Calculated properties

Within PET-OMat-S (machine-learned potential), a Cl atom occupying a S lattice site in Be1 S2 Zn1 in P-4m2, No. 115 (1 in 16) is found to have an energy of substitution of 0.87 eV.

a (110)-oriented Mo1 Ta1 W2 surface in Fm-3m, No. 225 (9.0 Å film) was studied in HSE06 hybrid DFT (remark: doubtful), where its density of states within about 0.2 eV of the Fermi energy equals 0.527 states/eV per atom.

Bi2 Ga2 Ge2 S1 Se1 in Pm, No. 6 was studied in HSE12s (remark: doubtful: it includes the strain energy of another functional's geometry), where its excess enthalpy over a mechanical mixture of P3m1 GeGaBiSe and P3m1 GeGaBiS equals -1.030 meV/atom.

ScTiCu4In2 in P4/mmm was studied in DFT (PBEsol), where its length of lattice vector a equals 4.564 Å, its unit-cell parameter c equals 6.061 Å, its D_calc equals 7.582 g/cm^3, its average nearest-neighbor distance equals 2.704 Å and its average distance d_avg from In to the 14 nearest atoms equals 2.965 Å.

An Au atom occupying a Si lattice site in Ba1 Si2 in P6/mmm, No. 191 (12.5% Au) was studied in DFT (PBEsol), where its density of states within about 0.4 eV of the Fermi energy equals 0.427 states/eV per atom.

Within DFT (PBEsol), Sc1 Zn4 Zr5 in P4/mmm, No. 123 is found to have an elastic constant C33 of 118.0 GPa, an elastic constant C44 of 66.27 GPa, a Hill-averaged Poisson ratio of 0.336, a longitudinal wave speed cL in a polycrystal of 4.773 km/s, a transverse acoustic velocity vT in polycrystalline form of 2.372 km/s and a Debye temperature from elastic constants of 297.8 K.

A neutral vacant N site (site 3 of 3) in As1 B6 N3 P2 in P3m1, No. 156 (48-atom cell) was studied in r2SCAN meta-GGA, where its density of states within about 0.4 eV of the Fermi energy equals 0.073 states/eV per atom.

Within HSE06 hybrid DFT, a Zn atom occupying a Hg lattice site in Cu2 Hg1 Se1 Si1 Te3 in Cm, No. 8 (1 in 4) is found to have an energy of substitution of -0.61 eV.